Cu2CoSnSe4 (I-42m) by hybrid DFT (HSE06) → calculated E$_{g}$ 1.04 eV